Simulation summary

low-density a-InGaZnO4 (ρ = 5.24 g/cm³), O atom (bonded to 1 In, 1 Ga and 1 Zn; 3.38 Å from the defect) at interstitial H (charge -1; as H on metal; nearest metals In at 1.9 Å, In at 2.1 Å, Ga at 3.1 Å, Zn at 3.3 Å and Zn at 3.5 Å)
functional: LAK on r2SCAN geometries
remark: such values missed their lab check; a learned potential made the glass; usually not the lowest form at this charge
C_Q(¹⁷O): 4.99 MHz